Formula, Space group, Theory, Electron band mass [m₀]
dolomite-type SrMgC2O6, -, DFT-r2SCAN, 1.48
AlNbO4 (aluminum niobate), "F-43m, no. 216", DFT-PBEsol, 2.30
Cs5AgBr4, "I4/mmm, no. 139", DFT-r2SCAN, 0.45
Ga4GeSb2Te, "I-42m, no. 121", DFT-HSE06, 0.04